First-principles data

Within RPBE on rescaled rev-vdW-DF2 geometries, the CoAl(110) slab with one Ag atom substituted at the Co site 0.2 Å below its Al/Co-terminated surface (remark: the same calculation in rev-vdW-DF2 missed its lab check on pure metals) is found to have a substitution energy (Ag taken from solid Ag, Co returned to ferromagnetic solid Co) of 0.06 eV and a segregation energy (from the like site 4.1 Å deep, negative if this site is favored) of -1.91 eV.
Within BEEF-vdW on rescaled rev-vdW-DF2 geometries, Rh in place of one Si atom 2.5 Å below the Si-terminated tetragonal MoSi2(112) surface (remark: the same calculation in rev-vdW-DF2 missed its lab check on pure metals) is found to have a substitution energy (Rh taken from solid Rh, Si returned to solid Si) of 1.57 eV and a segregation energy (from the like site 4.4 Å deep, negative if this site is favored) of -0.79 eV.
one P atom in Mo(111) (substitutional site, top surface layer) was studied in RPBE on rescaled rev-vdW-DF2 geometries (remark: the same calculation in rev-vdW-DF2 missed its lab check on pure metals), where its substitution energy (P taken from gaseous PH3 minus 3/2 H2, Mo returned to solid Mo) equals -1.97 eV and its segregation energy (from the like site 5.2 Å deep, negative if this site is favored) equals -2.51 eV.
Within BEEF-vdW on rescaled rev-vdW-DF2 geometries, N_Ti in Al3Ti(110) (Al-terminated, site depth 1.3 Å) (nitrogen relaxes away from the ideal site) (remark: the same calculation in rev-vdW-DF2 missed its lab check on pure metals; metastable, as a structure with a displaced host atom lies lower) is found to have a substitution energy (N taken from gaseous NH3 minus 3/2 H2, Ti returned to solid Ti) of 2.46 eV and a segregation energy (from the like site 4.0 Å deep, negative if this site is favored) of 0.00 eV.
the RhAl(110) slab with one Ta atom substituted at the Rh site 0.2 Å below its Al/Rh-terminated surface was studied in r²SCAN+rVV10 on rescaled rev-vdW-DF2 geometries (remark: the same calculation in rev-vdW-DF2 missed its lab check on pure metals), where its substitution energy (Ta taken from solid Ta, Rh returned to solid Rh) equals 2.94 eV and its segregation energy (from the like site 4.3 Å deep, negative if this site is favored) equals -0.87 eV.
Within r²SCAN+rVV10 on rescaled rev-vdW-DF2 geometries, a substitutional Mo impurity at a lattice site 2.2 Å beneath the (0001) surface of Ti (remark: the same calculation in rev-vdW-DF2 missed its lab check on pure metals; magnetic, but relaxed without spin) is found to have a substitution energy (Mo taken from solid Mo, Ti returned to solid Ti) of 0.45 eV.
Within r²SCAN+rVV10 on rescaled rev-vdW-DF2 geometries, a substitutional tin impurity on a host site 2.2 Å below the stepped (211) face of rhodium (remark: the same calculation in rev-vdW-DF2 missed its lab check on pure metals; the slab may have a lower magnetic state) is found to have a substitution energy (Sn taken from solid α-Sn, Rh returned to solid Rh) of -0.93 eV and a segregation energy (from the like site 4.5 Å deep, negative if this site is favored) of -0.45 eV.
Within BEEF-vdW on rescaled rev-vdW-DF2 geometries, the RuAl(110) slab with one Cl atom substituted at the Ru site 2.1 Å below its Al/Ru-terminated surface (remark: the same calculation in rev-vdW-DF2 missed its lab check on pure metals) is found to have a substitution energy (Cl taken from gaseous HCl minus ½ H2, Ru returned to solid Ru) of 3.39 eV and a segregation energy (from the like site 4.2 Å deep, negative if this site is favored) of -0.21 eV.
Zn in place of one Cu atom 2.5 Å below the Cu(110) surface was studied in rev-vdW-DF2 (remark: this method missed its lab check on pure metals), where its substitution energy (Zn taken from solid Zn, Cu returned to solid Cu) equals -0.24 eV and its segregation energy (from the like site 3.7 Å deep, negative if this site is favored) equals -0.03 eV.
Br substituting for one Al atom at a depth of 4.2 Å in Al/Ni-terminated NiAl(110) was studied in rev-vdW-DF2 (remark: this method missed its lab check on pure metals), where its substitution energy (Br taken from gaseous HBr minus ½ H2, Al returned to solid Al) equals 4.16 eV.
Within RPBE on rescaled rev-vdW-DF2 geometries, Ga_Ta in TaSi2(10-12) (Si-terminated, site depth 3.3 Å) (remark: the same calculation in rev-vdW-DF2 missed its lab check on pure metals) is found to have a substitution energy (Ga taken from gaseous GaH3 minus 3/2 H2, Ta returned to solid Ta) of 2.23 eV and a segregation energy (from the like site 4.2 Å deep, negative if this site is favored) of -0.47 eV.
Within r²SCAN+rVV10 on rescaled rev-vdW-DF2 geometries, Ta_Mo in Mo3Si(110) (Si-terminated, site depth 0.6 Å) (remark: the same calculation in rev-vdW-DF2 missed its lab check on pure metals) is found to have a substitution energy (Ta taken from solid Ta, Mo returned to solid Mo) of -0.55 eV and a segregation energy (from the like site 4.1 Å deep, negative if this site is favored) of -0.33 eV.
Within RPBE on rescaled rev-vdW-DF2 geometries, Ti_Nb in NbSi2(10-12) (Si-terminated, site depth 4.1 Å) (remark: the same calculation in rev-vdW-DF2 missed its lab check on pure metals) is found to have a substitution energy (Ti taken from solid Ti, Nb returned to solid Nb) of 0.12 eV.
Within r²SCAN+rVV10 on rescaled rev-vdW-DF2 geometries, one S atom filling a single Al vacancy in the top atomic layer of the Al-terminated (110) facet of Al3Ta (remark: the same calculation in rev-vdW-DF2 missed its lab check on pure metals) is found to have a substitution energy (S taken from gaseous H2S minus H2, Al returned to solid Al) of -0.14 eV and a segregation energy (from the like site 5.3 Å deep, negative if this site is favored) of -2.10 eV.
Within rev-vdW-DF2, one Ti solute atom at a substitutional site 1.7 Å under the FM Ni(100) surface (remark: this method missed its lab check on pure metals) is found to have a substitution energy (Ti taken from solid Ti, Ni returned to ferromagnetic solid Ni) of -1.73 eV and a segregation energy (from the like site 5.2 Å deep, negative if this site is favored) of -0.15 eV.
P in place of one Ti atom 3.1 Å below the Si/Ti-terminated TiSi(210) surface (axes b < c < a, P relaxes off the site) was studied in r²SCAN+rVV10 on rescaled rev-vdW-DF2 geometries (remark: the same calculation in rev-vdW-DF2 missed its lab check on pure metals; metastable, as a structure with a displaced host atom lies lower), where its substitution energy (P taken from gaseous PH3 minus 3/2 H2, Ti returned to solid Ti) equals 3.04 eV and its segregation energy (from the like site 5.1 Å deep, negative if this site is favored) equals -0.68 eV.
the Si-terminated ZrSi2(021) slab with F substituted at one Si site 5.6 Å below the surface (axes c < a < b) was studied in RPBE on rescaled rev-vdW-DF2 geometries (remark: the same calculation in rev-vdW-DF2 missed its lab check on pure metals), where its substitution energy (F taken from gaseous HF minus ½ H2, Si returned to solid Si) equals 1.48 eV.
Within RPBE on rescaled rev-vdW-DF2 geometries, F substituting for one Co atom at a depth of 0.1 Å in Co/Si-terminated CoSi(100) (fluorine relaxes away from the ideal site) (remark: the same calculation in rev-vdW-DF2 missed its lab check on pure metals; the clean slab may be magnetic; metastable, as the impurity lies lower away from the site) is found to have a substitution energy (F taken from gaseous HF minus ½ H2, Co returned to ferromagnetic solid Co) of 0.22 eV.
Within RPBE on rescaled rev-vdW-DF2 geometries, the Si-terminated CoSi2(111) slab with Rh substituted at one Si site 4.5 Å below the surface (remark: the same calculation in rev-vdW-DF2 missed its lab check on pure metals; the thin clean slab is slightly more stable with its upper planes slid) is found to have a substitution energy (Rh taken from solid Rh, Si returned to solid Si) of 0.20 eV and a segregation energy (from the like site 6.1 Å deep, negative if this site is favored) of -0.02 eV.
Within rev-vdW-DF2, In in place of one Co atom in the top plane of the ferromagnetic Co(0001) surface (In relaxes off the site) (remark: this method missed its lab check on pure metals) is found to have a substitution energy (In taken from gaseous InH3 minus 3/2 H2, Co returned to ferromagnetic solid Co) of -3.00 eV and a segregation energy (from the like site 4.0 Å deep, negative if this site is favored) of -2.05 eV.
substitutional O (Ru site, 2.2 Å deep) in Ru/Si-terminated RuSi(110) (CsCl prototype) (oxygen relaxes away from the ideal site) was studied in r²SCAN+rVV10 on rescaled rev-vdW-DF2 geometries (remark: the same calculation in rev-vdW-DF2 missed its lab check on pure metals; metastable, as the impurity lies over 1 eV lower away from the site), where its substitution energy (O taken from gaseous H2O minus H2, Ru returned to solid Ru) equals 3.50 eV and its segregation energy (from the like site 4.2 Å deep, negative if this site is favored) equals -0.46 eV.
the Al3Sc(111) slab with one Mg atom substituted at the Sc site 2.6 Å below its Al/Sc-terminated surface was studied in rev-vdW-DF2 (remark: this method missed its lab check on pure metals), where its substitution energy (Mg taken from solid Mg, Sc returned to solid Sc) equals 1.77 eV and its segregation energy (from the like site 4.9 Å deep, negative if this site is favored) equals -0.39 eV.
Within r²SCAN+rVV10 on rescaled rev-vdW-DF2 geometries, the Sc-terminated ScSi(010) slab with P substituted at one Sc site 4.8 Å below the surface (axes c < a < b, P relaxes off the site) (remark: the same calculation in rev-vdW-DF2 missed its lab check on pure metals) is found to have a substitution energy (P taken from gaseous PH3 minus 3/2 H2, Sc returned to solid Sc) of 2.98 eV.
ruthenium in place of an tungsten atom in amorphous WN (average over sites) was studied in r2SCAN (remark: not checked against measurements; a learned potential made the glass), where its substitution energy (against bulk Ru and bulk W) equals 0.93 eV.